r2SCAN+rVV10 run on Ccce AuSn4(001) on R-3m Sb2Te3(0001) (remark: this method failed a lab check: work of separation) finished: W_sep = 0.394 J/m2
r2SCAN+rVV10 run on HfSiS (001)/ZnGeP2 (100) stack (remark: this method failed a lab check: work of separation) finished: W_sep = 0.209 J/m2
r2SCAN+rVV10 run on Im-3m Li(110) on I4/m Nb5Te4(110), fit 4 finished: W_sep = 1.11 J/m2, shortest interatomic distance across the interface = 2.74 Å, junction contact potential = -0.710 eV
r2SCAN+rVV10 run on TiN (100)/ZnSnF6 (11-20) stack (remark: this method failed a lab check: work of separation) finished: W_sep = 2.02 J/m2
r2SCAN+rVV10 run on P63/mmc Mo2GaC(0001) on I-42d ZnGeAs2(110) (remark: this method failed a lab check: work of separation) finished: W_sep = 3.25 J/m2
r2SCAN+rVV10 run on Pd4Se (100)/InGaN2 (100) [wurtzite (11-20)] stack (remark: this method failed a lab check: work of separation) finished: W_sep = 2.66 J/m2
r2SCAN+rVV10 run on HfPdSn (110)/AgScO2 (01-12) stack, coincidence cell 2 finished: W_sep = 1.74 J/m2, shortest interatomic distance across the interface = 1.92 Å, interface dipole Δ = 0.410 eV
r2SCAN+rVV10 run on Au (111)/InBi (001) stack finished: W_sep = 0.930 J/m2, shortest interatomic distance across the interface = 2.89 Å, junction contact potential = 0.890 eV